Computed values

- α-quartz silica (space group P3$_2$21), complex of a fluorine interstitial defect and substitutional nitrogen on the oxygen site, charge -1, spin 1/2, about C1 symmetry, nucleus: O with 2 Si at 1.60 to 1.63 Å, 2.74 Å from the atom with the most spin: hybrid DFT (HSE06) principal ¹⁷O hyperfine value (smallest in size) 1.17 MHz, principal ¹⁷O hyperfine value (middle in size) 1.58 MHz, principal ¹⁷O hyperfine value (largest in size) -3.12 MHz, core-polarization part of the isotropic ¹⁷O hyperfine coupling 0.99 MHz
- amorphous 3:1:2 indium-gallium-zinc oxide, In atom (bonded to 5 O at 2.05 to 2.32 Å), non-defective cell, melt-quench realization 1: LAK on r2SCAN geometries (remark: such values missed their lab check, which had only other elements; a learned potential made the glass) quadrupole coupling C_Q of ¹¹⁵In -423 MHz
- Mo single atom on defective free-standing 1H-WS$_2$ monolayer with a four-atom vacancy (1 W + 3 neighbouring S) cut from the upper side: r2SCAN+rVV10 (remark: this method missed its lab check) binding energy (at its deepest site, against the free atom, positive if bound) 7.32 eV, energy relative to bulk Mo (at its deepest site) -1.33 eV, energy relative to an adatom on the pristine sheet (at its deepest site) -6.51 eV
- Mo(110) (clean surface), reaction Si(nPr)(OMe)3 → Si(nPr)(OMe)2* + OMe* (Si(nPr)(OMe)3 = trimethoxy(propyl)silane), in-plane cell area 1.12 nm²: r2SCAN+rVV10 (remark: not checked against measurements) reaction energy (from the separated reactants to the adsorbed products, with the surface annealed) -3.01 eV
- a-InGaZnO$_4$ at a low density of 5.24 g/cm³, O atom (bonded to 2 In, 1 Ga and 1 Zn; 3.38 Å from the defect) at an O vacancy holding one H (charge +1; as H on metal; the missing O was bonded to 1 Ga and 2 Zn; nearest metals Ga at 1.6 Å, Zn at 2.0 Å, Zn at 2.1 Å, Zn at 3.4 Å and Ga at 3.6 Å): HSE06 on r2SCAN geometries (remark: such values missed their lab check; a learned potential made the glass; the sign means little, as η is near 1) quadrupole coupling C_Q of ¹⁷O 2.26 MHz
- amorphous 4:1:1 indium-gallium-zinc oxide, In atom (with a share of the trapped electrons; neighbours O at 2.23, 2.31, 2.33, 2.33 and 2.41 Å; nearest metal In at 2.94 Å; 1.62 Å from the defect) at an O vacancy (charge 0; the missing O was bonded to 2 In and 1 Ga; nearest metals In at 1.6 Å, In at 1.8 Å, Ga at 2.8 Å, In at 3.2 Å and In at 3.9 Å): r2SCAN ΔSCF (remark: not checked against measurements; a learned potential made the glass; includes a lasting rearrangement of the glass) core-level In 3d binding-energy shift (relative to its element's mean in the defect-free film) 0.00 eV
- bare W(110) vs. amorphous Si$_3$N$_4$ (4.3 nm⁻² NH$_2$, 4.3 nm⁻² NH), initial uptake of Hf(NO3)4 after the inhibitor acetic acid (100 Pa; a layer with a one-molecule gap in each cell wherever it stays), precursor partial pressure 10 Pa: transition-state theory on rev-vdW-DF2//r2SCAN+rVV10 (no better than guessing on published processes) (remark: this method missed its lab check on sticking probabilities; first steps on ideal surfaces, not a film's selectivity; one patch of a glass that a learned potential made; the slab has a lower form; this approach missed its lab check on selectivity; uptake on W(110) is rough) log10 of the uptake rate on W(110) over that on Si3N4 (150 °C) 9.9, log10 of the uptake rate on W(110) over that on Si3N4 (250 °C) 9.4
- a free-standing (001) film of 4 cation layers cut from monoclinic (P21/c) ZrO2, with 2 H2O taken up on each face per 27 Å² cell: r2SCAN+rVV10 (remark: not checked against measurements) mean bond length of O bound to 2 cations (at the surface) 2.04 Å, mean Bader charge of O bound to 2 cations (at the surface) -1.28 e, mean bond length of O bound to 3 cations (at the surface) 2.11 Å, mean Bader charge of O bound to 3 cations (at the surface) -1.31 e, mean bond length of O bound to 4 cations (at the surface) 2.22 Å, mean Bader charge of O bound to 4 cations (at the surface) -1.35 e
- reaction Ru(MeCp)* → Ru(cyclo[C(CH2)CHCHCHCH])* + H* on Ru(0001): harmonic transition-state theory on rev-vdW-DF2 (remark: this method missed its lab check on barriers) log10 of the forward rate constant in s⁻¹ (200 °C) 5.6, log10 of the forward rate constant in s⁻¹ (300 °C) 6.7, log10 of the forward rate constant in s⁻¹ (400 °C) 7.6, log10 of the backward rate constant in s⁻¹ (300 °C, per site at unit coverages) 6.0
- bare Pt(111), surface Pt atom (bonded to 9 Pt, and to 2 C of the adsorbate; 0.2 Å above the adsorbate-free surface's top heavy atom; one of 2 alike) beside the adsorbed product of the step RuCp2 → Ru(C5H5)* + C5H5*, coverage 0.94 per nm²: r2SCAN on r2SCAN+rVV10 geometries (remark: the program warned about the relaxation's electronic state; the product may have lower forms) Bader charge of Pt (ground state) 0.05 e, Bader charge of Pt (with the core hole, counting its charge) 0.09 e
- gas-phase reaction Zr(NiPr2)4 → Zr(NHiPr)(NiPr2)3 + propene: PBE0-D3(BJ) (remark: not checked against measurements) activation enthalpy at 298 K (one step) 260.4 kJ/mol, activation entropy at 298 K and 1 bar (one step) -8 J/(mol K)
- amorphous In-Ga-Zn oxide (In:Ga:Zn = 1:3:2), O atom (bonded to 1 In and 2 Ga; 2.45 Å from the defect) at an O vacancy holding two H (charge +2; as one H on metal and a hydroxyl; the missing O was bonded to 2 In and 1 Ga; nearest metals Ga at 1.9 Å, In at 2.1 Å, In at 2.2 Å, Ga at 3.2 Å and Ga at 3.2 Å): LAK on r2SCAN geometries (remark: such values missed their lab check; a learned potential made the glass) quadrupole coupling C_Q of ¹⁷O 5.37 MHz
- aqueous cleavage of the Si-Si bond of SiH2-SiH2 in the ring SiH2(SiH2)4 (a cluster model of amorphous silicon) by F⁻, associative attack at 1 molar etchant, with 3 more water molecules included explicitly: LC-ωPBE-D3(BJ)/SMD//B3LYP-D4 (remark: this method missed its lab check; no saddle was found, so a constrained structure stands in for it; in ωB97M-V/SMD it lies below a neighboring minimum, so is no barrier from that side) Gibbs energy of the second transition state relative to the separated reactants (Si-Si breaks, 25 °C) 93.1 kJ/mol, Gibbs energy of the third transition state relative to the separated reactants (Si-O forms, 25 °C) 96.9 kJ/mol
- SiBrCl(ads) → SiBr(ads) + Cl(ads) on C54-TiSi$_2$(131) (Si/Ti termination, a < b < c): harmonic transition-state theory on RPBE//rev-vdW-DF2 (remark: a lower minimum than the products' lies just after the saddle) log10 of the backward rate constant in s⁻¹ (300 °C, per site at unit coverages) 13.1
- Cu (space group Fm-3m), free-standing 4.95 nm thick (111) film, 24 atomic layers: PBEsol on rescaled r2SCAN geometries (remark: this method missed its lab check on elements' work functions) work function 4.92 eV
- adsorbed HfBr$_4$ on a bare α-MoO$_3$ (010) surface, adsorbed as the whole molecule, 0.77 per square nanometre: RPBE-D3//r2SCAN+rVV10 (remark: not checked against measurements) adsorption energy (negative if bound) -0.40 eV